DFT results

Ba2Sr(BO3)2 in C2/m; HSE06; calculated smallest direct band-gap energy Eg,dir 5.33 eV
TiLi3RbS4 in R3m, No. 160; HSEsol; calculated smallest direct band-gap energy Eg,dir 4.14 eV; ρ 2.12 g/cc
IrNiBa2O6 in R-3m, No. 166; r²SCAN; calculated smallest direct band-gap energy Eg,dir 0.37 eV
SnTiSc2O6 in P-31c, No. 163; r2SCAN+rVV10; calculated smallest direct band-gap energy Eg,dir 3.22 eV